First-principles data

WC run on (0 1 0)-oriented α-RhBi₂ surface, 10.2 Å thick layer finished: calculated band gap = 0.0 eV [observed: bulk RhBi2 (phase not stated): band gap = 0 eV (a metal, no gap)]
hybrid DFT (HSE06) run on Ta₃V₄Sn in P4/mmm, neutral vanadium antisite on the tantalum site (site 1 of 3), periodic cell with 32 atoms finished: N(E) within ~0.4 eV of EF = 0.808 states/eV per atom
AM05 run on Ag₃Cu₂ in R3̄m, neutral silver vacancy (V_Ag) (next to 9 Ag and 3 Cu), supercell of 35 atoms, under silver-rich conditions (remark: doubtful: it includes the strain energy of another functional's geometry) finished: E_f = 1.1 eV
DFT-PBEsol run on SrNi2Si2 in I4/mmm, (101) surface, 11.2 Å film finished: work function Φ = 4.4 eV